Crystal; Symmetry; Theory; Result
Ti2PdSi2; C2/m; DFT (r2SCAN); "Ti 3d projected DOS at the Fermi level (states/eV per Ti atom) 1.08; Pd 4d projected DOS at the Fermi level (states/eV per Pd atom) 0.18; Si 3p projected DOS at the Fermi level (states/eV per Si atom) 0.12"
MgGa6Al; P4/mmm; DFT (r2SCAN); "ħω_p (intraband, unscreened) 7.21 eV; smallest principal value of unscreened ħω_p 6.88 eV; lowest plasmon energy ħω_pl 13.87 eV; negative of the ratio of the real to the imaginary part of the permittivity at 633 nm 0.43; absorptance averaged over the solar spectrum in the opaque limit 25 %; fraction of daylight transmitted by a 10-nm-thick film 9 %"
Zr7In3; C2/m; DFT (r2SCAN); "ε″ (interband, 0.5 eV) 91; ε″ (interband, 0.75 eV) 57; ε″ (interband, 1 eV) 40; ε″ (interband, 1.25 eV) 31; ε″ (interband, 1.5 eV) 29; ε″ (interband, 2 eV) 21"
AlNbO4; C2/m; DFT (r2SCAN); ΔE_f -3.1 eV per atom